DFT results

Within DFT-r2SCAN, Cs$_{12}$Ag$_{5}$BiCuTa$_{5}$Te$_{24}$ (F222) is found to have a theoretical E$_{g}$^SOC of 0.38 eV.

Within DFT-r2SCAN, Zn$_{2}$Ga$_{2}$S$_{5}$ (C2) is found to have a heat of formation of -0.89 eV atom⁻¹.

Zn3Si2P2Se4 (I-42d) was studied in DFT-r2SCAN, where its theoretical bandgap equals 2.22 eV.

Within r²SCAN+U, AuTaV$_{2}$O$_{8}$ (C2/m) is found to have a heat of formation of -2.26 eV atom⁻¹.

CdSnN2 (R-3m) was studied in r²SCAN+rVV10, where its heat of formation equals 0.21 eV atom⁻¹.

Zn$_{3}$MoN$_{4}$ (Pmn2$_{1}$) was studied in the study of doping limits (r²SCAN, against HSE06's band edges), where its p-type doping limit relative to the valence band maximum equals 0.99 eV, its n-type doping limit (E$_{CBM}$ − E$_{F}$) equals 0.05 eV and its minimum of the electron and hole doping limits equals 0.05 eV.

Ni$_{11}$Pd$_{6}$Au$_{4}$ (C2/m) was studied in DFT-r2SCAN, where its crystallographic density D$_{x}$ equals 12.24 g/cm³, its energy above the convex hull of competing phases equals 139 meV atom⁻¹, its cohesive energy equals 4.17 eV atom⁻¹ and its DOS at E$_{F}$ equals 1.00 per eV per atom.

Within DFT-HSE06, scandium orthoaluminate (ScAlO$_{3}$) (P6$_{3}$/mmc) is found to have a theoretical minimum vertical gap between the valence and conduction bands of 6.31 eV, a crystallographic density D$_{x}$ of 3.86 g/cm³ and an energy above the convex hull of competing phases of 23 meV atom⁻¹. Measurements on ScAlO3 (perovskite, Pnma) find a density of 4.28 g/cm³.